Simulation summary

Compound; Method; Remark; Result
CH2NH(ads) → CH2N(ads) + H(ads) on Si-terminated NiSi2(111); RPBE//rev-vdW-DF2; -; "energy barrier for the surface reaction from the adsorbed initial state 1.22 eV; apparent activation barrier, referenced to the gas-phase reactant 0.43 eV"
cyclo[C(CHC)CHCHCHCHCH]* → cyclo[C(CC)CHCHCHCHCH]* + H* on Ru(10-15); optB88-vdW//rev-vdW-DF2; the same calculation in rev-vdW-DF2 missed its lab check; energy barrier for the surface reaction from the adsorbed initial state 0.92 eV